{"formula": "O-site vacancy in an amorphous InGaZnO4 model cooled at 270 K/ps", "case": "Fermi level at the conduction band edge, relative to ½O2", "xc": "DFT (r2SCAN)", "remark": "a learned potential made the glass; not checked against measurements", "standard deviation over samples of the lowest formation energy among all sites, charge +2 [eV]": 0.20}